When an O atom (bonded to 1 Ga at 1.78 Å and 2 Zn at 1.95 to 1.96 Å; 4.0 Å from the defect's centre; 1.3 Å into the amorphous InGaZnO4 from the interface) at an O vacancy with added N (charge +2; spin moment 1 μB; 2.6 Å into the amorphous InGaZnO4 from the interface) in a stack of a-Al2O3/a-InGaZnO4 stack is calculated with PBEsol ΔSCF on HSE06 geometries (remark: atoms' shifts narrowly missed their lab check; one small model of the interface; includes a wider rearrangement of the stack; atoms move off their sites), the initial-state contribution to the O 1s core-level shift relative to the mean line position inside defect-free amorphous InGaZnO4 is 0.35 eV and the O 1s final-state shift, referenced to the mean peak position in the interior of the pristine amorphous InGaZnO4 is 0.36 eV. When an O atom (bonded to C; one of 5 alike) of intact adsorbed dicobalt hexacarbonyl tert-butylacetylene on bare amorphous InGaZnO4 substrate (adsorbed at a surface density of 0.86 × 10¹⁴ per cm²) is calculated with r2SCAN ΔSCF on r2SCAN+rVV10 geometries (remark: not checked against measurements; one small patch, and a learned potential made the glass), the initial-state part of the O 1s shift (relative to O bonded to C in gaseous CCTBA) is 0.79 eV. We ran r2SCAN ΔSCF on r2SCAN+rVV10 geometries on an O atom (in a molecule with no bond to the surface; bonded to C; accepting 3 H bonds from O) of intact adsorbed hexafluoroacetylacetone (enol) on hydroxylated α-Al2O3 (0001) facet with bridge-bonded OH at a surface concentration of 15.3/nm² (adsorbed at a surface density of 0.73 × 10¹⁴ per cm²) (remark: not checked against measurements; at best metastable, as a reacted form is lower) and found that its initial-state part of the O 1s shift (relative to O bonded to C in gaseous Hhfac) is -0.20 eV. We ran PBEsol ΔSCF on HSE06 geometries on an O atom (bonded to 1 Si at 1.63 Å and 2 Hf at 2.13 to 2.20 Å; 4.6 Å from the defect's centre; 1.0 Å into the amorphous HfO2 from the interface) at an O vacancy (charge -1; spin moment 1 μB; 3.1 Å into the amorphous SiO2 from the interface) in a stack of amorphous HfO2 on amorphous SiO2 (remark: atoms' shifts narrowly missed their lab check; one small model of the interface) and found that its initial-state contribution to the O 1s core-level shift relative to the mean line position inside defect-free amorphous HfO2 is 0.00 eV and its O 1s final-state shift, referenced to the mean peak position in the interior of the pristine amorphous HfO2 is 0.55 eV.